| formula | symmetry | functional | absorption of a small sphere in water (400 to 700 nm) [μm²/μm³] | absorption of a small sphere in water (700 to 1350 nm) [μm²/μm³] |
|---|---|---|---|---|
| Pd4Ag3Ga | I4/mmm | r2SCAN | 21 | 5.0 |
| TiVCr | Imma | r2SCAN | 9.7 | 3.3 |
| BaPdAl4 | Cmcm | r2SCAN | 16 | 4.2 |
| Y3Mg3PtCuAu | P-6 | r2SCAN | 24 | 5.6 |
| La-Au-Al compound LaAuAl4 | Cmcm | r2SCAN | 12 | 4.2 |
| Y2CoNiGe4 (yttrium cobalt nickel germanide) | Amm2 | r2SCAN | 15 | 7.7 |
| SnNb4B2As | P-6m2 | r2SCAN | 11 | 4.1 |
| Y6NS5 | C2/m | r2SCAN | 50 | 5.4 |